Relaxed structures from a DFT study of an As vacancy near the interface of pseudomorphic In0.5Al0.5As on In0.5Ga0.5As(001)

They can include metastable forms and reference structures, such as a clean host or a free molecule. Learned potentials proposed many of the starting structures, and made any amorphous part.

A periodic cell (Al24As95Ga24In48, charge +2, net moment 1 μB), relaxed in r2SCAN:
191
Lattice="11.8138 0 0 0 11.8138 0 0 0 35.1779" pbc="T T T"
As 4.309 1.517 0.695
As 10.217 1.513 0.672
As 1.598 4.48 0.681
As 7.509 4.479 0.685
As 4.314 7.441 0.665
As 10.216 7.414 0.691
As 1.609 10.395 0.677
As 7.508 10.39 0.683
Ga 8.863 2.99 2.148
In 5.904 5.957 2.147
Ga 2.954 8.903 2.147
In 5.905 0.036 2.163
In 11.811 0.04 2.152
Ga 2.95 2.995 2.154
In -0.001 5.941 2.164
Ga 8.856 8.898 2.151
As 1.594 1.512 3.618
As 7.506 1.513 3.618
As 4.316 4.467 3.613
As 10.222 4.455 3.621
As 1.599 7.422 3.616
As 7.502 7.419 3.619
As 4.315 10.364 3.621
As 10.223 10.365 3.615
Ga 2.951 0.026 5.084
Ga 8.86 0.025 5.084
In 5.904 2.983 5.09
In 11.811 2.977 5.098
Ga 2.953 5.936 5.084
Ga 8.858 5.931 5.085
In 5.904 8.885 5.098
In 11.812 8.886 5.093
As 4.317 1.492 6.55
As 10.223 1.488 6.556
As 1.599 4.453 6.553
As 7.504 4.452 6.554
As 4.316 7.396 6.556
As 10.224 7.396 6.553
As 1.598 10.358 6.554
As 7.505 10.359 6.553
In 5.904 0.012 8.033
In 11.812 0.01 8.035
Ga 2.953 2.966 8.023
Ga 8.859 2.964 8.024
In 5.905 5.917 8.036
In 11.812 5.918 8.034
Ga 2.952 8.872 8.025
Ga 8.86 8.871 8.024
As 1.6 1.483 9.49
As 7.507 1.482 9.492
As 4.318 4.427 9.492
As 10.225 4.427 9.492
As 1.6 7.389 9.492
As 7.507 7.389 9.491
As 4.319 10.334 9.492
As 10.225 10.333 9.492
In 0 2.948 10.975
In 5.906 2.948 10.974
Ga 2.955 5.902 10.965
Ga 8.861 5.902 10.964
In 0 8.855 10.974
In 5.906 8.854 10.976
Ga 2.954 11.809 10.963
Ga 8.861 11.809 10.964
As 4.32 1.456 12.429
As 10.228 1.456 12.432
As 1.602 4.419 12.43
As 7.507 4.42 12.43
As 4.321 7.361 12.434
As 10.227 7.364 12.429
As 1.601 10.328 12.429
As 7.509 10.327 12.43
Ga 2.957 2.93 13.9
Ga 8.863 2.933 13.899
In 0.002 5.887 13.911
In 5.909 5.882 13.92
Ga 2.955 8.839 13.899
Ga 8.864 8.84 13.9
In 0.002 11.792 13.917
In 5.908 11.793 13.912
As 1.605 1.453 15.369
As 7.508 1.454 15.366
As 4.322 4.384 15.374
As 10.228 4.395 15.365
As 1.6 7.362 15.367
As 7.512 7.362 15.368
As 4.321 10.301 15.365
As 10.228 10.299 15.371
In 0.003 2.921 16.846
Ga 2.956 5.869 16.826
Ga 8.869 5.873 16.832
In 5.91 8.827 16.848
Ga 2.959 11.775 16.832
Ga 8.861 11.779 16.83
In 5.91 2.907 16.862
In 0.002 8.822 16.856
As 4.323 1.405 18.322
As 10.223 1.431 18.299
As 1.601 4.399 18.306
As 7.513 4.4 18.303
As 4.317 7.33 18.295
As 10.225 7.331 18.317
As 1.61 10.3 18.309
As 7.511 10.303 18.307
Al 2.961 2.906 19.75
Al 8.864 2.907 19.755
In 0.007 5.86 19.799
In 5.916 5.87 19.778
Al 2.96 8.797 19.758
Al 8.858 8.813 19.766
In 5.905 11.734 19.813
In 11.812 11.766 19.77
As 1.614 1.431 21.223
As 7.513 1.439 21.23
As 4.308 4.379 21.225
As 10.194 4.386 21.249
As 10.218 10.278 21.231
As 1.623 7.339 21.258
As 7.507 7.346 21.251
As 4.334 10.195 21.271
Al 2.954 11.711 22.639
In 11.8 2.892 22.675
In 5.944 2.954 22.687
Al 3.003 5.869 22.707
Al 8.833 5.866 22.725
In 0.002 8.809 22.706
Al 8.857 11.758 22.677
In 5.897 8.707 22.821
As 4.358 1.365 24.078
As 10.217 1.415 24.144
As 1.587 4.429 24.162
As 7.465 4.425 24.222
As 10.212 7.34 24.171
As 1.623 10.28 24.161
As 7.503 10.297 24.162
As 4.352 7.161 24.347
Al 2.678 2.595 25.277
Al 8.85 2.903 25.576
Al 3.001 8.815 25.616
Al 8.829 8.806 25.62
In 11.794 11.737 25.605
In 11.768 5.859 25.669
In 5.944 11.778 25.66
In 5.787 5.523 26.012
As 1.562 1.467 27.088
As 7.461 1.543 27.09
As 10.143 4.415 27.087
As 7.459 7.332 27.073
As 1.57 7.403 27.073
As 4.3 10.325 27.086
As 10.157 10.333 27.081
In 5.798 3.35 28.181
Al 2.998 0.046 28.531
Al 8.832 0.055 28.539
In 11.771 2.995 28.528
In 5.951 8.893 28.53
Al 8.847 5.957 28.57
In 11.794 8.932 28.578
Al 2.719 6.243 28.849
As 4.355 1.687 29.813
As 10.213 1.499 30.005
As 1.582 4.457 30.004
As 7.465 4.46 29.957
As 10.215 7.425 30.019
As 1.619 10.412 30.001
As 7.504 10.397 30.008
As 4.363 7.481 30.09
In 5.894 0.158 31.368
Al 2.997 2.996 31.435
Al 8.832 2.993 31.428
In 0.004 0.046 31.491
In 5.943 5.912 31.513
In 11.796 5.969 31.517
Al 8.858 8.914 31.471
Al 2.954 8.965 31.506
As 1.621 1.546 32.909
As 7.502 1.536 32.919
As 4.302 4.463 32.941
As 10.19 4.454 32.92
As 7.512 7.445 32.941
As 1.611 7.45 32.94
As 10.215 10.375 32.939
As 4.334 10.464 32.895
Al 8.854 0.046 34.383
Al 2.957 0.068 34.389
In 0.003 3 34.395
In 5.909 2.993 34.415
Al 2.955 5.955 34.397
Al 8.86 5.953 34.395
In 5.902 8.943 34.382
In 11.81 8.906 34.423

A periodic cell (Al24As95Ga24In48, charge +3), relaxed in r2SCAN:
191
Lattice="11.8138 0 0 0 11.8138 0 0 0 35.1779" pbc="T T T"
As 4.302 1.487 0.739
As 10.207 1.479 0.72
As 1.6 4.468 0.733
As 7.513 4.465 0.729
As 4.302 7.398 0.725
As 10.21 7.391 0.729
As 1.6 10.373 0.722
As 7.513 10.377 0.727
In 5.905 0.015 2.221
In 11.808 0.017 2.214
Ga 2.95 2.976 2.207
Ga 8.861 2.968 2.199
In 5.903 5.928 2.214
In 11.807 5.926 2.222
Ga 2.948 8.883 2.2
Ga 8.857 8.879 2.2
As 1.592 1.499 3.652
As 7.502 1.5 3.653
As 4.313 4.44 3.654
As 10.217 4.434 3.654
As 1.594 7.409 3.652
As 7.5 7.407 3.652
As 4.31 10.342 3.655
As 10.218 10.343 3.653
Ga 2.95 0.012 5.114
Ga 8.858 0.011 5.114
In 5.905 2.966 5.134
In 11.811 2.963 5.135
Ga 2.951 5.921 5.114
Ga 8.856 5.917 5.113
In 5.904 8.87 5.135
In 11.811 8.872 5.134
As 4.311 1.476 6.573
As 10.217 1.475 6.575
As 1.595 4.447 6.573
As 7.501 4.447 6.575
As 4.311 7.383 6.576
As 10.217 7.382 6.573
As 1.594 10.354 6.575
As 7.501 10.354 6.574
In 5.904 0.004 8.047
In 11.81 0.004 8.049
Ga 2.951 2.958 8.028
Ga 8.857 2.958 8.03
In 5.903 5.911 8.049
In 11.811 5.911 8.048
Ga 2.95 8.865 8.03
Ga 8.858 8.865 8.029
As 1.594 1.485 9.495
As 7.501 1.485 9.495
As 4.311 4.423 9.495
As 10.218 4.423 9.495
As 1.594 7.391 9.495
As 7.501 7.392 9.495
As 4.311 10.33 9.496
As 10.217 10.33 9.495
Ga 2.951 5.904 10.945
Ga 8.858 5.905 10.945
Ga 2.95 11.811 10.944
Ga 8.857 11.811 10.945
In 5.903 2.95 10.961
In 11.81 2.95 10.961
In 5.904 8.857 10.962
In 11.81 8.857 10.961
As 4.311 1.463 12.415
As 10.218 1.464 12.417
As 1.594 4.429 12.416
As 7.501 4.43 12.415
As 4.312 7.369 12.418
As 10.218 7.371 12.416
As 1.594 10.337 12.415
As 7.5 10.337 12.417
Ga 2.95 2.941 13.859
Ga 8.857 2.945 13.86
In 5.906 5.896 13.877
In 11.811 5.898 13.874
Ga 2.95 8.85 13.859
Ga 8.858 8.851 13.86
In 5.904 11.805 13.876
In 11.811 11.803 13.876
As 1.594 1.469 15.339
As 7.501 1.471 15.337
As 4.312 4.404 15.336
As 10.217 4.412 15.335
As 1.592 7.378 15.337
As 7.503 7.378 15.338
As 4.31 10.316 15.335
As 10.218 10.317 15.338
In 5.904 2.934 16.796
In 11.807 2.936 16.79
Ga 2.951 5.886 16.764
Ga 8.862 5.894 16.774
In 5.905 8.848 16.791
In 11.809 8.844 16.796
Ga 2.949 11.792 16.773
Ga 8.857 11.798 16.773
As 4.307 1.441 18.265
As 10.212 1.451 18.262
As 1.597 4.415 18.256
As 7.51 4.416 18.26
As 4.305 7.354 18.25
As 10.212 7.362 18.27
As 1.598 10.322 18.268
As 7.51 10.321 18.264
Al 2.939 2.919 19.684
Al 8.858 2.93 19.695
In 0.01 5.893 19.702
In 5.916 5.899 19.693
Al 2.946 8.818 19.688
Al 8.861 8.846 19.71
In 5.911 11.786 19.709
In 11.802 11.787 19.709
As 1.6 1.451 21.189
As 7.514 1.456 21.19
As 4.297 4.406 21.152
As 10.217 4.408 21.177
As 1.601 7.367 21.205
As 7.509 7.364 21.198
As 4.307 10.275 21.172
As 10.208 10.313 21.203
In 5.887 2.94 22.579
In 11.792 2.918 22.62
Al 2.961 5.86 22.596
Al 8.89 5.898 22.616
In 5.911 8.84 22.646
In 11.807 8.839 22.649
Al 2.936 11.735 22.59
Al 8.858 11.794 22.642
As 4.34 1.383 24.053
As 10.21 1.454 24.133
As 1.586 4.45 24.134
As 7.528 4.366 24.084
As 10.209 7.363 24.14
As 1.599 10.314 24.134
As 7.509 10.322 24.134
As 4.253 7.338 24.151
Al 2.615 2.571 25.219
In 6.218 6.185 25.332
Al 8.888 2.943 25.59
In 11.768 5.883 25.627
Al 2.953 8.876 25.613
Al 8.89 8.878 25.589
In 5.896 11.755 25.605
In 11.803 11.785 25.587
As 7.528 1.442 27.028
As 1.579 1.489 27.103
As 10.181 4.419 27.084
As 1.575 7.394 27.062
As 7.538 7.447 27.143
As 4.293 10.325 27.084
As 10.222 10.336 27.083
Al 2.949 11.796 28.531
In 11.767 2.974 28.566
Al 8.893 5.922 28.555
In 5.901 8.924 28.59
In 11.798 8.897 28.598
Al 8.885 11.805 28.559
In 6.21 2.691 28.859
Al 2.622 6.291 28.93
As 4.251 1.496 30.014
As 10.206 1.479 30.031
As 1.581 4.431 30.033
As 10.212 7.39 30.035
As 1.597 10.382 30.033
As 7.511 10.38 30.036
As 7.529 4.525 30.078
As 4.349 7.457 30.113
In 5.908 0.022 31.55
In 11.806 0.023 31.546
Al 2.958 2.997 31.546
Al 8.886 2.97 31.528
Al 8.858 8.883 31.505
In 5.892 5.922 31.621
In 11.792 5.944 31.573
Al 2.938 8.938 31.552
As 1.598 1.517 32.966
As 7.508 1.522 32.969
As 4.296 4.43 33.011
As 10.215 4.435 32.99
As 1.601 7.431 32.976
As 7.516 7.432 32.982
As 10.208 10.341 32.967
As 4.306 10.376 32.996
Al 8.86 0.017 34.435
Al 2.945 0.043 34.456
In 0.006 2.97 34.493
In 5.915 2.963 34.502
Al 2.94 5.94 34.458
Al 8.858 5.934 34.451
In 5.91 8.89 34.489
In 11.803 8.887 34.484

A periodic cell (Al24As95Ga24In48, net moment 1 μB), relaxed in r2SCAN:
191
Lattice="11.8138 0 0 0 11.8138 0 0 0 35.1779" pbc="T T T"
As 4.329 1.511 0.686
As 10.238 1.505 0.664
As 1.615 4.47 0.674
As 7.54 4.474 0.664
As 4.329 7.419 0.664
As 10.234 7.402 0.681
As 1.627 10.388 0.664
As 7.524 10.379 0.678
In 0.016 0.028 2.145
Ga 2.966 2.987 2.145
Ga 8.88 2.982 2.135
In 5.93 5.941 2.137
Ga 2.971 8.894 2.135
Ga 8.874 8.886 2.141
In 5.92 0.027 2.156
In 0.017 5.931 2.158
As 1.608 1.506 3.615
As 7.52 1.508 3.612
As 10.235 4.445 3.618
As 4.333 4.457 3.608
As 1.612 7.418 3.612
As 7.516 7.412 3.617
As 4.328 10.354 3.618
As 10.236 10.356 3.611
Ga 2.962 0.018 5.077
Ga 8.871 0.018 5.075
In 0.009 2.967 5.096
In 5.917 2.973 5.088
Ga 2.967 5.928 5.074
Ga 8.87 5.922 5.078
In 0.009 8.877 5.091
In 5.916 8.876 5.095
As 4.324 1.484 6.552
As 10.229 1.481 6.556
As 7.511 4.449 6.555
As 1.607 4.452 6.551
As 4.323 7.389 6.557
As 10.23 7.389 6.554
As 1.604 10.357 6.555
As 7.512 10.357 6.553
In 0.003 0.003 8.035
In 5.911 0.005 8.033
Ga 2.959 2.96 8.014
Ga 8.864 2.958 8.017
In 0.005 5.91 8.033
In 5.91 5.91 8.035
Ga 2.957 8.866 8.018
Ga 8.865 8.866 8.016
As 1.599 1.486 9.493
As 7.505 1.485 9.495
As 4.317 4.423 9.495
As 10.224 4.423 9.496
As 1.599 7.391 9.495
As 7.505 7.392 9.494
As 4.317 10.33 9.496
As 10.224 10.33 9.495
In 5.905 2.946 10.975
In 11.812 2.945 10.975
Ga 2.952 5.9 10.957
Ga 8.858 5.901 10.957
In 5.904 8.851 10.976
In 11.811 8.852 10.975
Ga 2.951 11.808 10.956
Ga 8.859 11.807 10.957
As 4.311 1.457 12.434
As 10.219 1.456 12.436
As 1.594 4.426 12.435
As 7.498 4.428 12.437
As 4.312 7.362 12.438
As 10.217 7.365 12.435
As 1.592 10.335 12.435
As 7.5 10.333 12.435
Ga 2.947 2.933 13.896
Ga 8.853 2.935 13.895
In 5.896 5.885 13.924
In 11.805 5.887 13.913
Ga 2.945 8.842 13.895
Ga 8.853 8.842 13.897
In 5.899 11.794 13.914
In 11.805 11.793 13.919
As 1.589 1.463 15.376
As 7.494 1.462 15.373
As 4.303 4.389 15.383
As 10.212 4.399 15.372
As 1.584 7.371 15.372
As 7.494 7.372 15.377
As 4.306 10.304 15.372
As 10.211 10.303 15.379
Ga 2.933 5.875 16.831
Ga 8.848 5.876 16.833
Ga 2.944 11.782 16.832
Ga 8.843 11.783 16.835
In 5.897 2.914 16.866
In 11.801 2.926 16.855
In 5.894 8.835 16.858
In 11.798 8.825 16.862
As 4.303 1.417 18.326
As 10.201 1.439 18.311
As 1.571 4.415 18.323
As 7.495 4.406 18.316
As 4.297 7.333 18.304
As 10.199 7.337 18.323
As 1.59 10.309 18.314
As 7.488 10.316 18.325
Al 2.945 2.923 19.755
Al 8.844 2.914 19.776
In 5.891 5.872 19.793
In 11.774 5.863 19.823
Al 2.934 8.801 19.762
Al 8.831 8.814 19.779
In 5.885 11.757 19.831
In 11.79 11.772 19.779
As 1.592 1.45 21.221
As 4.293 4.377 21.244
As 10.192 10.285 21.238
As 7.484 1.464 21.26
As 10.15 4.392 21.292
As 1.59 7.344 21.261
As 7.49 7.338 21.268
As 4.31 10.203 21.268
Al 2.933 11.729 22.632
In 11.788 2.902 22.698
Al 2.979 5.878 22.712
In 11.781 8.81 22.72
Al 8.836 11.769 22.69
In 5.954 3.006 22.756
Al 8.75 5.837 22.8
In 5.873 8.709 22.819
As 4.356 1.357 24.072
As 1.579 10.322 24.143
As 10.178 1.445 24.154
As 1.591 4.422 24.185
As 10.183 7.326 24.178
As 7.492 10.286 24.161
As 4.31 7.194 24.328
As 7.318 4.524 24.384
Al 2.707 2.591 25.308
Al 8.805 2.956 25.581
Al 2.944 8.836 25.579
Al 8.793 8.777 25.633
In 11.752 11.755 25.615
In 11.777 5.885 25.684
In 5.928 11.759 25.664
In 5.417 5.615 26.328
As 1.562 1.445 27.091
As 7.514 1.479 27.07
As 10.166 4.406 27.095
As 7.412 7.301 27.083
As 1.566 7.436 27.064
As 4.299 10.292 27.083
As 10.157 10.292 27.081
In 5.82 3.181 28.214
Al 3.13 6.117 28.438
Al 2.997 0.006 28.524
Al 8.879 0.034 28.536
In 0.03 3.032 28.553
Al 8.836 5.933 28.554
In 5.975 8.896 28.572
In 11.805 8.898 28.576
As 4.356 1.602 29.852
As 7.463 4.428 29.948
As 1.751 4.534 29.865
As 10.249 1.51 29.989
As 10.222 7.391 30.011
As 1.616 10.388 30.004
As 7.548 10.402 30.022
As 4.357 7.479 30.069
In 5.919 0.119 31.4
Al 3.001 3.011 31.383
Al 8.86 2.991 31.419
In 0.089 5.936 31.411
In 0.021 0.047 31.484
In 5.945 5.925 31.471
Al 2.971 8.939 31.49
Al 8.887 8.893 31.468
As 7.53 1.532 32.918
As 1.644 1.554 32.89
As 4.321 4.454 32.917
As 10.254 4.465 32.869
As 1.629 7.43 32.928
As 7.53 7.426 32.931
As 4.342 10.433 32.906
As 10.238 10.366 32.935
Al 8.874 0.036 34.379
Al 2.976 0.067 34.373
In 0.018 2.996 34.375
In 5.925 2.993 34.398
Al 2.976 5.938 34.38
Al 8.902 5.939 34.361
In 0.019 8.889 34.409
In 5.921 8.918 34.38

A periodic cell (Al24As95Ga24In48, charge -4, net moment 1 μB), relaxed in r2SCAN:
191
Lattice="11.8138 0 0 0 11.8138 0 0 0 35.1779" pbc="T T T"
As 4.286 1.427 0.632
As 1.567 4.401 0.637
As 7.486 4.41 0.647
As 10.19 7.333 0.632
As 1.585 10.316 0.649
As 7.477 10.307 0.638
As 10.198 1.447 0.654
As 4.295 7.351 0.651
Ga 2.93 2.914 2.087
Ga 8.84 2.931 2.109
In 5.892 5.881 2.121
In 11.794 5.877 2.111
Ga 2.94 8.832 2.11
Ga 8.844 8.827 2.091
In 5.887 11.785 2.11
In 11.798 11.787 2.119
As 1.576 1.457 3.598
As 7.479 1.454 3.592
As 4.288 4.386 3.578
As 10.203 4.401 3.6
As 1.571 7.361 3.592
As 7.486 7.367 3.597
As 4.297 10.307 3.6
As 10.199 10.295 3.583
Ga 2.947 5.881 5.042
Ga 8.854 11.79 5.043
In 5.893 2.938 5.065
In 11.8 2.931 5.078
Ga 8.848 5.891 5.058
In 5.895 8.838 5.077
In 11.803 8.844 5.068
Ga 2.94 11.795 5.058
As 10.204 1.442 6.538
As 4.303 1.453 6.545
As 1.581 4.423 6.542
As 7.484 4.421 6.54
As 4.297 7.348 6.536
As 10.211 7.361 6.545
As 1.579 10.328 6.543
As 7.489 10.331 6.543
Ga 2.95 2.95 8.007
Ga 8.864 2.948 8
In 5.906 5.904 8.021
In 11.812 5.899 8.033
Ga 2.959 8.854 8
Ga 8.857 8.856 8.007
In 0 11.811 8.022
In 5.905 11.807 8.033
As 1.59 1.483 9.494
As 7.499 1.485 9.496
As 4.311 4.421 9.495
As 10.213 4.417 9.498
As 1.593 7.392 9.495
As 7.496 7.389 9.494
As 4.306 10.324 9.498
As 10.218 10.327 9.495
Ga 2.971 0.018 10.962
Ga 8.866 0.009 10.961
In 0.012 2.967 10.979
In 5.914 2.962 10.985
Ga 2.959 5.916 10.962
Ga 8.876 5.924 10.961
In 0.007 8.868 10.985
In 5.918 8.873 10.978
As 10.23 1.479 12.442
As 1.601 4.451 12.45
As 7.508 4.455 12.444
As 4.322 7.387 12.444
As 1.601 10.363 12.442
As 7.508 10.357 12.449
As 4.319 1.486 12.456
As 10.225 7.392 12.454
In 0.016 0.021 13.94
In 5.926 0.024 13.936
Ga 2.977 2.987 13.923
Ga 8.876 2.975 13.909
In 0.017 5.932 13.936
In 5.92 5.927 13.942
Ga 2.968 8.885 13.91
Ga 8.882 8.89 13.922
As 1.61 1.515 15.393
As 7.521 1.51 15.393
As 4.327 4.449 15.412
As 10.234 4.441 15.389
As 1.609 7.422 15.392
As 7.516 7.42 15.394
As 4.328 10.35 15.39
As 10.235 10.355 15.407
Ga 2.976 0.033 16.864
Ga 8.886 0.038 16.876
In 0.02 2.986 16.895
In 5.936 2.979 16.895
Ga 8.876 5.929 16.864
Ga 2.972 5.951 16.875
In 0.024 8.89 16.896
In 5.924 8.89 16.895
As 4.337 1.49 18.343
As 1.61 4.482 18.345
As 10.238 7.392 18.338
As 1.622 10.382 18.345
As 7.517 10.385 18.344
As 10.238 1.503 18.356
As 7.528 4.468 18.351
As 4.327 7.411 18.355
Al 2.987 3 19.804
Al 8.887 2.987 19.834
Al 2.979 8.906 19.827
Al 8.868 8.876 19.797
In 0.033 0.041 19.851
In 5.924 0.025 19.872
In 0.002 5.929 19.869
In 5.908 5.918 19.853
As 1.648 1.535 21.269
As 7.506 1.549 21.298
As 4.323 4.434 21.304
As 10.231 4.432 21.328
As 1.634 7.419 21.279
As 7.521 7.409 21.269
As 10.228 10.345 21.25
As 4.326 10.352 21.321
Al 8.877 0.03 22.711
Al 3.026 0.112 22.788
In 0.109 3.014 22.825
Al 2.971 5.935 22.796
Al 8.8 5.888 22.784
In 5.899 8.813 22.812
In 0.02 8.887 22.759
In 5.908 2.984 22.885
As 10.244 1.499 24.157
As 10.199 7.39 24.157
As 1.621 10.415 24.159
As 7.523 10.364 24.159
As 1.738 4.434 24.318
As 7.406 4.556 24.345
As 4.361 7.309 24.296
As 4.234 1.614 24.354
In 5.914 0.045 25.624
Al 8.852 2.976 25.602
In 0.01 5.926 25.614
Al 2.96 8.891 25.589
Al 8.854 8.867 25.627
In 0.01 0.035 25.674
Al 3.131 3.308 26.308
In 5.59 5.723 26.251
As 1.578 7.455 27.034
As 1.603 1.483 27.133
As 7.564 1.477 27.074
As 10.231 4.424 27.084
As 7.53 7.406 27.069
As 4.317 10.342 27.087
As 10.217 10.32 27.077
In 5.566 3.069 27.904
Al 3.029 5.632 27.953
Al 8.816 5.883 28.522
In 11.796 8.838 28.549
Al 8.851 11.795 28.511
Al 2.95 0 28.561
In 11.809 2.938 28.584
In 5.894 8.815 28.551
As 7.355 4.309 29.788
As 4.207 7.23 29.812
As 4.355 1.542 29.897
As 1.677 4.469 29.894
As 10.179 1.444 30.008
As 10.201 7.337 30.006
As 1.598 10.306 30.008
As 7.495 10.332 30
Al 8.755 2.959 31.34
In 5.876 5.856 31.292
In 5.87 0.034 31.393
Al 2.949 2.939 31.359
In 0.039 5.851 31.4
Al 2.972 8.753 31.353
Al 8.839 8.829 31.43
In 11.802 11.791 31.446
As 10.168 4.394 32.842
As 4.287 10.289 32.845
As 1.601 1.472 32.887
As 7.488 1.47 32.901
As 4.293 4.413 32.873
As 7.459 7.328 32.858
As 1.601 7.355 32.903
As 10.192 10.305 32.916
In 5.874 2.938 34.343
In 11.772 2.931 34.32
Al 2.946 5.869 34.342
Al 8.834 5.871 34.31
In 5.883 8.827 34.32
Al 2.94 11.768 34.313
Al 8.834 11.796 34.347
In 11.804 8.824 34.355

A periodic cell (Al24As95Ga24In48, charge -4, net moment 1 μB), relaxed in r2SCAN:
191
Lattice="11.8138 0 0 0 11.8138 0 0 0 35.1779" pbc="T T T"
As 10.266 1.54 0.658
As 4.357 1.558 0.678
As 1.654 4.512 0.678
As 7.548 4.51 0.653
As 10.256 7.446 0.675
As 4.354 7.455 0.655
As 1.642 10.43 0.65
As 7.546 10.412 0.672
In 0.035 0.06 2.132
In 5.943 0.066 2.139
Ga 2.999 3.026 2.139
Ga 8.897 3.019 2.108
In 0.039 5.97 2.141
In 5.944 5.972 2.123
Ga 2.986 8.932 2.107
Ga 8.895 8.923 2.131
As 1.631 1.539 3.61
As 7.544 1.55 3.6
As 4.359 4.492 3.616
As 10.256 4.478 3.607
As 7.535 7.443 3.611
As 1.635 7.461 3.6
As 4.348 10.387 3.607
As 10.26 10.389 3.611
Ga 2.979 0.042 5.067
Ga 8.879 0.047 5.058
In 0.025 2.998 5.088
In 5.933 2.992 5.082
Ga 8.887 5.946 5.066
Ga 2.973 5.959 5.059
In 0.022 8.898 5.084
In 5.93 8.905 5.087
As 1.623 4.484 6.545
As 7.529 10.389 6.545
As 4.341 1.503 6.55
As 10.246 1.501 6.55
As 7.526 4.472 6.552
As 4.339 7.411 6.552
As 10.247 7.408 6.551
As 1.618 10.38 6.551
In 0.008 0.016 8.037
In 5.912 0.01 8.028
Ga 2.954 2.969 8.005
Ga 8.871 2.967 8.012
In 0.006 5.917 8.028
In 5.915 5.923 8.037
Ga 2.963 8.876 8.013
Ga 8.86 8.875 8.006
As 1.608 1.494 9.498
As 7.51 1.491 9.494
As 4.322 4.427 9.496
As 10.231 4.427 9.496
As 1.603 7.398 9.495
As 7.514 7.4 9.499
As 4.324 10.334 9.497
As 10.229 10.333 9.495
In 5.9 2.941 10.983
In 11.802 2.934 10.976
Ga 2.949 5.896 10.96
Ga 8.843 5.884 10.961
In 5.895 8.839 10.979
In 11.807 8.848 10.983
Ga 2.937 11.792 10.96
Ga 8.857 11.801 10.96
As 4.307 1.442 12.434
As 10.216 1.446 12.445
As 1.585 4.418 12.434
As 10.213 7.349 12.434
As 4.307 7.352 12.448
As 7.494 10.324 12.434
As 7.496 4.412 12.452
As 1.589 10.32 12.451
Ga 2.935 2.915 13.897
Ga 8.835 2.906 13.915
In 5.883 5.86 13.935
In 11.792 5.869 13.928
Ga 2.927 8.815 13.915
Ga 8.841 8.821 13.899
In 5.886 11.775 13.927
In 11.793 11.773 13.933
As 1.582 1.447 15.379
As 7.482 1.433 15.39
As 4.289 4.362 15.383
As 10.201 4.375 15.381
As 1.574 7.343 15.391
As 7.482 7.354 15.376
As 4.295 10.282 15.382
As 10.2 10.277 15.38
Ga 8.828 5.853 16.85
In 5.868 2.88 16.883
In 11.794 2.904 16.877
Ga 2.923 5.84 16.852
In 5.881 8.806 16.881
In 11.778 8.798 16.882
Ga 8.825 11.741 16.855
Ga 2.933 11.765 16.854
As 10.19 1.403 18.303
As 1.573 4.384 18.337
As 7.454 4.391 18.309
As 4.289 7.298 18.312
As 10.179 7.313 18.332
As 1.575 10.29 18.314
As 7.473 10.282 18.343
As 4.296 1.383 18.354
Al 2.948 2.905 19.801
Al 8.809 2.881 19.754
In 11.776 5.845 19.838
Al 2.931 8.786 19.772
Al 8.806 8.777 19.816
In 11.783 11.751 19.809
In 5.872 5.845 19.852
In 5.874 11.711 19.887
As 1.585 1.424 21.228
As 10.117 4.365 21.211
As 1.575 7.351 21.248
As 10.181 10.255 21.242
As 7.48 1.442 21.257
As 4.28 4.358 21.293
As 7.471 7.317 21.306
As 4.313 10.138 21.299
In 11.727 2.892 22.66
Al 2.959 11.716 22.652
Al 8.816 11.732 22.71
In 5.99 2.994 22.828
Al 8.766 5.769 22.799
Al 2.93 5.893 22.761
In 11.781 8.804 22.761
In 5.824 8.611 22.948
As 4.314 1.375 24.058
As 10.185 1.403 24.14
As 1.483 4.388 24.073
As 10.161 7.326 24.173
As 1.597 10.315 24.152
As 7.479 10.26 24.189
As 7.352 4.561 24.389
As 4.295 7.056 24.458
Al 3.01 2.974 25.431
Al 8.828 2.975 25.534
In 0.022 0.005 25.641
In 5.916 0.001 25.642
In 11.809 5.898 25.645
Al 2.952 8.802 25.594
Al 8.782 8.754 25.71
In 4.422 4.892 26.618
As 7.343 7.178 26.917
As 1.664 1.54 27.01
As 10.169 10.353 27.049
As 7.559 1.492 27.062
As 10.194 4.419 27.079
As 1.484 7.517 27.102
As 4.31 10.31 27.077
In 6.001 3.279 28.238
In 6.029 8.819 28.441
Al 8.891 0.048 28.508
Al 3.021 0.081 28.488
In 0.075 3.022 28.496
Al 8.834 6.007 28.467
Al 3.023 6.156 28.464
In 11.766 8.987 28.571
As 4.414 1.657 29.835
As 1.695 4.551 29.92
As 10.265 1.541 29.976
As 7.598 4.486 30.006
As 10.221 7.432 30.004
As 4.352 7.537 30.045
As 1.647 10.438 29.988
As 7.533 10.394 29.974
In 5.928 0.137 31.343
In 0.046 0.085 31.448
Al 3.025 3.034 31.351
Al 8.93 3.033 31.441
In 0.065 5.968 31.409
In 5.953 5.964 31.395
Al 8.885 8.93 31.434
Al 3.01 8.991 31.47
As 7.554 1.544 32.897
As 1.669 1.585 32.887
As 4.345 4.495 32.894
As 10.282 4.506 32.929
As 1.648 7.468 32.91
As 7.537 7.454 32.914
As 10.252 10.403 32.917
As 4.369 10.48 32.916
In 5.953 3.026 34.349
Al 2.999 0.109 34.361
Al 8.897 0.07 34.36
In 0.067 3.03 34.374
Al 3.001 5.979 34.35
Al 8.905 5.985 34.356
In 0.04 8.927 34.373
In 5.945 8.95 34.353
